Simulation summary

RPBE on rescaled rev-vdW-DF2 geometries predicts that Ru in place of one Nb atom 0.7 Å below the Si-terminated NbSi2(10-12) surface (remark: the same calculation in rev-vdW-DF2 missed its lab check on pure metals) has a substitution energy of Ru for Nb relative to bulk Ru and bulk Nb of -0.20 eV and a segregation energy relative to the equivalent site 4.1 Å below the surface (negative if this site is favored) of -0.87 eV.
RPBE on rescaled rev-vdW-DF2 geometries gives F in place of one Rh atom 4.3 Å below the Al/Rh-terminated RhAl(110) surface (remark: the same calculation in rev-vdW-DF2 missed its lab check on pure metals) an E<sub>sub</sub> (F from HF(g) − ½H<sub>2</sub>(g), Rh to Rh(s)) of 3.44 eV.
r2SCAN+rVV10 on rescaled rev-vdW-DF2 geometries gives Br_Si in CoSi<sub>2</sub>(111) (Si-terminated, top-plane site) (relaxed Br position: off-site) (remark: the same calculation in rev-vdW-DF2 missed its lab check on pure metals; the thin clean slab is slightly more stable with its upper planes slid) an E<sub>sub</sub> (Br from HBr(g) − ½H<sub>2</sub>(g), Si to Si(s)) of -0.23 eV and a segregation energy relative to the equivalent site 6.1 Å below the surface (negative if this site is favored) of -3.93 eV.
rev-vdW-DF2 predicts that Ta in place of one Al atom 1.1 Å below the Al-terminated Al3Ta(110) surface (remark: this method missed its lab check on pure metals) has a substitution energy of Ta for Al relative to bulk Ta and bulk Al of 0.90 eV and a segregation energy relative to the equivalent site 4.0 Å below the surface (negative if this site is favored) of -0.02 eV.